Computed values

1. AlIn2Ga3As6 (Cm), +1.2% shear strain between [001] and [010]: MACE-MPA-0 (machine-learned potential) total energy per atom referenced to zero strain 0.356 meV atom⁻¹, shearing stress 0.370 GPa
2. B3 ZnO, +1% biaxial strain in the (111) plane: RPBE total energy per atom referenced to zero strain 1.661 meV atom⁻¹, average in-plane stress (tensile positive) 2.160 GPa
3. WS2 (P63/mmc), +2.4% biaxial strain in the (0001) plane: GFN1-xTB (tight binding) total energy per atom referenced to zero strain 13.94 meV atom⁻¹, average in-plane stress (tensile positive) 5.248 GPa
4. ordered BaZr0.5Ti0.5O3 (P4/mmm), +3.6% shear strain between [100] and [001]: GGA-PBEsol total energy per atom referenced to zero strain 5.591 meV atom⁻¹, shearing stress 3.644 GPa
5. trigonal Se (P3221), -2.25% uniaxial strain along [11-20], other dimensions held: r2SCAN+rVV10 total energy per atom referenced to zero strain 1.247 meV atom⁻¹, longitudinal stress in uniaxial tension (+) or compression (−) -0.587 GPa
6. HfZr3Se8 (C2/m), +1.8% shear strain between [100] and [010]: PET-OMat-S (machine-learned potential) total energy per atom referenced to zero strain 1.637 meV atom⁻¹, shearing stress 1.253 GPa
7. ordered Cd0.5Hg0.5O (P4/mmm), +1.5% biaxial strain in the (001) plane: PET-OMat-S (machine-learned potential) total energy per atom referenced to zero strain 1.903 meV atom⁻¹, average in-plane stress (tensile positive) 1.382 GPa
8. ordered Ta0.2Nb0.8N (Cm), -3% uniaxial strain along [001]: PET-MAD-S 1.6 (machine-learned potential) total energy per atom referenced to zero strain 16.68 meV atom⁻¹, longitudinal stress in uniaxial tension (+) or compression (−) -16.77 GPa
9. ordered Sn0.5Si0.5O2 (C2), +1% uniaxial strain along [100]: GGA-PBE total energy per atom referenced to zero strain 0.080 meV atom⁻¹, longitudinal stress in uniaxial tension (+) or compression (−) 0.372 GPa
10. Ta2MoCo9 (R3m), -1.6% biaxial strain in the (0001) plane: MACE-MPA-0 (machine-learned potential) total energy per atom referenced to zero strain 9.404 meV atom⁻¹, average in-plane stress (tensile positive) -8.077 GPa
11. Ta2PSbS2 (Cm), +2.25% shear strain between [010] and [100]: PET-OMAD-S (machine-learned potential) total energy per atom referenced to zero strain 2.139 meV atom⁻¹, shearing stress 1.576 GPa
12. ordered Ge0.2Si0.8 (R3m), +2% uniaxial strain along [0001]: Tersoff (force field) total energy per atom referenced to zero strain 4.172 meV atom⁻¹, longitudinal stress in uniaxial tension (+) or compression (−) 3.254 GPa